Formula  Space group  Theory  Result
WBa3O5I2  No. 63  r²SCAN  principal EFG component V_zz at the W site 35.8 ×10²¹ V/m²; EFG asymmetry parameter η at the W site 0.05
Zn6Ag5Sc  No. 71  r²SCAN  principal EFG component V_zz at the Sc site -1.77 ×10²¹ V/m²; EFG asymmetry parameter η at the Sc site 0.13; Sc quadrupolar coupling magnitude 9.39 MHz; highest Sc NQR frequency 2.01 MHz